{"compound": "InAu2Sb", "space_group": "Pm", "method": "DFT (PBEsol)", "calculated bandgap [eV]": 0.00}
{"compound": "ZrGeO4", "space_group": "Cmmm", "method": "DFT (PBEsol)", "lowest Γ-point phonon frequency excluding acoustic modes (imaginary reported as negative) [1/cm]": 122.6, "direction-averaged optical dielectric constant": 4.937, "static refractive index n(0) averaged over directions": 2.222}
{"compound": "GaTi2BaO6", "space_group": "Cm", "method": "r2SCAN meta-GGA", "theoretical density [g/cm3]": 5.721, "mean nearest-neighbour distance [Å]": 2.001, "unit-cell parameter a [Å]": 9.237, "unit-cell parameter b [Å]": 5.707, "cell parameter along the c axis [Å]": 5.358, "conventional unit cell angle β [degrees]": 125.0}
{"compound": "CuInSb", "space_group": "F-43m", "method": "OFR2", "DOS within ~0.2 eV of EF [states/eV per atom]": 0.422}
{"compound": "LiICl2", "space_group": "P63/mmc", "system": "at 1 GPa", "method": "HSE06 hybrid DFT", "onset of the high-absorption region (α ≥ 10/μm) [eV]": 4.374, "spectral reflectance at 589 nm [%]": 11.68, "refractive index at 589 nm": 2.038, "extinction coefficient κ (λ = 589 nm)": 0.003, "refractive index at 193 nm": 0.923, "extinction coefficient κ (λ = 193 nm)": 1.068}
{"compound": "Rh5CuCe2B2", "space_group": "I4/mmm", "method": "optPBE-vdW", "DOS within ~0.2 eV of EF [states/eV per atom]": 1.561, "spin polarization P close to the Fermi level [%]": 60.52, "highest spin moment of any atom [μ_B]": 0.411}
{"compound": "AlAsO4", "space_group": "C2221", "system": "-3% biaxial strain in the (001) plane, other dimensions held", "method": "r2SCAN meta-GGA", "hole effective mass (harmonic mean over directions) [m0]": 2.514, "energy difference ΔE with respect to the unstrained lattice [meV per atom]": 4.911, "mean biaxial stress (tension positive) [GPa]": -1.434}
{"compound": "C5H5BrNO4Re", "space_group": "P-1", "system": "at 2 GPa", "method": "HSE06+D3(BJ)", "calculated bandgap [eV]": 4.00}
{"compound": "MnScCsI6", "space_group": "P312", "method": "PET-OMat-S (machine-learned potential)", "lowest Γ-point phonon frequency excluding acoustic modes (imaginary reported as negative) [1/cm]": 29.60}
{"compound": "TiFe3Cd2", "space_group": "P4/mmm", "method": "PET-OMat-S (machine-learned potential)", "lowest Γ-point phonon frequency excluding acoustic modes (imaginary reported as negative) [1/cm]": 82.16}
{"compound": "Cu3Ag2Ru", "space_group": "P3m1", "system": "(0001) plane strained biaxially by -1.2%", "method": "MACE-MPA-0 (machine-learned potential)", "volume per atom [Å³ per atom]": 14.2}
{"compound": "ZrTiGe2O8", "space_group": "I-4", "system": "+1.2% biaxial strain in the (001) plane", "method": "HSE06 hybrid DFT", "calculated bandgap [eV]": 4.19}
{"compound": "UCa2P2O10", "space_group": "C2/m", "method": "r2SCAN meta-GGA", "volume per atom [Å³ per atom]": 12.9}
{"compound": "GaCo4Hf3", "space_group": "P4/mmm", "method": "BLYP", "remark": "doubtful: it includes the strain energy of another functional's geometry", "ΔHf [eV atom⁻¹]": -0.29}
{"compound": "Sc2MnNi3", "space_group": "Cmmm", "system": "+1.6% uniaxial strain along [001]", "method": "MGGAC", "calculated bandgap [eV]": 0.00}
{"compound": "NbMo2PtTe8", "space_group": "P2/m", "method": "DFT-LDA", "remark": "doubtful: it includes the strain energy of another functional's geometry", "ΔHf [eV atom⁻¹]": -0.14}
{"compound": "AuLiRb2H6", "space_group": "I4/mmm", "system": "+0.5% axial strain in the [100] direction", "method": "DFT (PBEsol)", "volume per atom [Å³ per atom]": 15.3}
{"compound": "orthorhombic perovskite InBiO3", "space_group": "Pna21", "system": "(100) plane strained biaxially by +0.75%", "method": "HSE06 hybrid DFT", "onset of the high-absorption region (α ≥ 10/μm) [eV]": 4.330, "spectral reflectance at 589 nm [%]": 15.70, "refractive index at 589 nm": 2.313, "extinction coefficient κ (λ = 589 nm)": 0.000, "refractive index at 193 nm": 2.212, "extinction coefficient κ (λ = 193 nm)": 1.442}
{"compound": "PdS6Br2", "space_group": "P-1", "system": "+1% uniaxial strain along [001]", "method": "r2SCAN+rVV10", "d_max from S to its first coordination shell [Å]": 2.296, "average Poisson strain [%]": -0.371}
{"compound": "zinc-blende ZnS", "space_group": "F-43m", "method": "HSE06 hybrid DFT", "ΔHf [eV atom⁻¹]": -0.94, "measured": "formation enthalpy -206 kJ/mol (sphalerite, 298 K)"}
{"compound": "Sr3SiN3", "space_group": "R-3", "method": "HSE06 hybrid DFT", "unit-cell parameter a [Å]": 9.550, "cell parameter along the c axis [Å]": 9.614, "theoretical density [g/cm3]": 4.369, "mean nearest-neighbour distance [Å]": 2.119}
{"compound": "TaV3O8", "space_group": "R-3", "system": "on the lattice of TaIr3O8", "method": "HSE06 hybrid DFT", "DOS within ~0.4 eV of EF [states/eV per atom]": 0.141, "spin polarization P close to the Fermi level [%]": 100, "highest spin moment of any atom [μ_B]": 1.264}
{"compound": "SrSi2-type BaSi2", "system": "at 4.5 GPa", "method": "HSE03", "calculated bandgap [eV]": 0.21, "measured": "BaSi2 (orthorhombic) at ambient pressure: band gap 1.3 eV (polycrystal, resistivity vs temperature)"}
{"compound": "AuPt4Mn5", "space_group": "P4/mmm", "method": "HSE12s", "remark": "not the ground state; doubtful", "spin polarization P close to the Fermi level [%]": 2.45}
{"compound": "ordered Ge0.125Si0.875", "space_group": "P-4m2", "method": "GW (G0W0@PBE)", "calculated bandgap [eV]": 1.03}
{"compound": "VS2", "space_group": "Fd-3m", "method": "MS-PBEl", "ΔHf [eV atom⁻¹]": -0.75}
{"compound": "In3Au4Y2", "space_group": "P-3m1", "method": "PET-OMat-S (machine-learned potential)", "volume per atom [Å³ per atom]": 22.2}
{"compound": "Hf3Si3N8", "space_group": "C2", "system": "(001) plane strained biaxially by -0.5%", "method": "PET-OMAD-S+D3(BJ) (machine-learned potential)", "volume per atom [Å³ per atom]": 11.2}
{"compound": "Zr2LaNaO6", "space_group": "R3", "method": "DFT (PBEsol)", "CBM effective mass [m0]": 1.96}
{"compound": "HgGeZn2Te4", "space_group": "C2/m", "method": "r2SCAN meta-GGA", "⟨d⟩ from the Ge site to its 6 NNs [Å]": 2.967}
{"compound": "Al2SnCo", "space_group": "Cmcm", "system": "with the lattice vectors of CoGaAl2", "method": "r2SCAN meta-GGA", "DOS within ~0.2 eV of EF [states/eV per atom]": 0.384, "arithmetic mean of the Voigt and Reuss shear moduli [GPa]": 62.47, "Young's modulus E in the Hill approximation [GPa]": 169.6, "VRH Poisson's ratio": 0.357, "aggregate compressional wave velocity VP [km/s]": 6.353, "transverse sound velocity vt of the polycrystalline aggregate [km/s]": 2.995}
{"compound": "HfTeSe4", "space_group": "P2/m", "method": "LAK", "remark": "doubtful", "hole effective mass (harmonic mean over directions) [m0]": 0.277}